Task: estimate the r²SCAN with the RPA's correction result for Al2PtNi [P4/mmm, No. 123].
Answer: mean energy of a vacancy set including the random-phase approximation correction 0.70 eV

Task: estimate the r²SCAN with the RPA's correction result for RuCo3 [Fm-3m, No. 225].
Answer: mean energy of a vacancy set including the random-phase approximation correction 1.05 eV

Q: What does r²SCAN with the RPA's correction give for CaCu5-type Pt5Sr?
A: The mean energy of a vacancy set including the random-phase approximation correction is 1.37 eV.

Q: What does r²SCAN with the RPA's correction give for SrPtSi3 [I4mm]?
A: The mean energy of a vacancy set including the random-phase approximation correction is 1.65 eV.

Q: What does the RPA on a set of vacancies (on r²SCAN's orbitals, as a correction to PBEsol) give for fluorite-type CuAl2 [Fm-3m]?
A: The mean energy of a vacancy set including the random-phase approximation correction is 1.74 eV.

Task: estimate the r²SCAN with the RPA's correction result for MgPt5Ge [P4/mmm].
Answer: mean energy of a vacancy set including the random-phase approximation correction 1.67 eV

Task: estimate the r²SCAN with the RPA's correction result for AuCu3-type Pd3Y.
Answer: mean energy of a vacancy set including the random-phase approximation correction 1.88 eV

Q: What does r²SCAN with the RPA's correction give for Co4Fe3Si [I4/mmm, No. 139]?
A: The mean energy of a vacancy set including the random-phase approximation correction is 1.26 eV.

Q: What does r²SCAN with the RPA's correction give for CuPd2 [I4/mmm, No. 139]?
A: The mean energy of a vacancy set including the random-phase approximation correction is 1.57 eV.

Q: What does r²SCAN with the RPA's correction give for Pd2Ag [I4/mmm]?
A: The mean energy of a vacancy set including the random-phase approximation correction is 1.55 eV.